crystal  space group  case  method  remark  computed bandgap [eV]  lab value
famatinite (Cu3SbS4)  -  -  r²SCAN0  -  1.74  band gap = 0.74 eV (famatinite, 298 K)
monoclinic MgSr2TeO6  C2/m, #12  start: r²SCAN  GW (G0W0 from r²SCAN)  -  5.60  -
rhombohedral Zn17Y2  R-3m, #166  -  r2SCAN meta-GGA  -  0.00  -
rhombohedral CdSiF6  R-3, #148  -  G0W0 with spin-orbit coupling  -  9.97  -
Ta2GaC MAX phase  P63/mmc  -  r2SCAN meta-GGA  -  0.00  -
orthorhombic UAc3O7  Cmcm, #63  -  HSE06 hybrid DFT  -  3.75  -
monoclinic W2CuErO8  P2/c, #13  -  r2SCAN meta-GGA  4f levels left out  1.10  -
BeGeAs2  I-42d  -  r²SCANh  -  1.38  -